Computed values

With r2SCAN+rVV10, we obtain for a surface In atom (bonded to 5 O, and to Cl of the adsorbate; 0.9 Å below the adsorbate-free surface's top heavy atom; one of 2 alike) beside reacted BCl3 (split into BCl2 (on O) and Cl (on In)) on bare bixbyite In2O3(111) (coverage 0.56 per nm²) (remark: other products may be lower) a minimum In–O bond length of 2.11 Å, an In-O bond length (max) of 2.38 Å and a r(In_surf–Cl_ads) of 2.64 Å.